At the HSE06 (partly with r2SCAN force constants) + T-matrix and Boltzmann transport level, the point defect N_O in ZnInGaO4 in #160 (ordered model, (3 Ga + 1 Zn)-coordinated O site, charge -1, no free-carrier scattering, 1e20 defects/cm³, averaged over directions) (remark: the same calculation in r2SCAN missed its lab check on dopants that give free carriers; the defect's scattering is probably a little low; the real, disordered material conducts heat much less well; probably a little high, from the phonon mesh) shows a relative reduction in κ_ph (300 K) of 4.0 % and a defect-induced thermal resistivity at room temperature of 1.6 m K/kW.
At the PBEsol ΔSCF on r2SCAN+rVV10 geometries level, an N atom (in C10H18HfNO; bonded to 2 C and Hf) of the adsorbed product of the step O-Hf(C5H5)(NMe2)2* + iPrOH → O-Hf(C5H5)(NMe2)(OiPr)* + HNMe2 (earlier: HfCp(NMe2)3 binds at O-H and loses NMe2 as HNMe2) on α-cristobalite SiO2(101) with 4.9 single silanols per nm² (coverage 0.61 per nm²) (remark: not checked against measurements; the product may have lower forms) shows a XPS N 1s chemical shift referenced to N bonded to 2 C and one Hf in gaseous tris(dimethylamido)cyclopentadienylhafnium of 0.16 eV.